When Pb4SrSe5 in No. 71 is calculated with r2SCAN, the mean atomic volume is 29.8 Å³/atom. We ran PBEsol on BaCaMg in I4mm and found that its electron-phonon resistivity at 300 K is 42.8 μΩ cm. We ran LDA on FeO4 in No. 121 (external pressure of 6 GPa) (remark: doubtful: the gap is so narrow that the bands may be crossed or inverted) and found that its theoretical lowest direct bandgap is 0.580 eV. We ran PBEsol on ordered Cd0.8Zn0.2Se0.2Te0.8 in No. 119 (under biaxial strain of -0.75% in the (001) plane) and found that its energy relative to the unstrained structure is 0.509 meV/atom and its mean biaxial stress (tension positive) is -0.346 GPa. We ran LDA on PtIrMoW in No. 47 and found that its mean atomic volume is 14.6 Å³/atom. We ran DD-r2SCANH on CsAcS2 in P63/mmc and found that its theoretical band gap is 4.58 eV. We ran PBEsol on NaLiSrSiO4 in I-4 (-3% biaxial strain in the (001) plane) and found that its frequency of the lowest Γ-point optical mode (negative values denote imaginary frequencies) is 131.2 cm⁻¹, its one-third of the trace of the high-frequency dielectric tensor is 3.017, its n_avg (long-wavelength limit, mean over directions) is 1.737 and its optical anisotropy Δn (ne − no) is 0.015. We ran HSE06 on Ta3HfP2 in No. 107 and found that its theoretical band gap is 0.00 eV.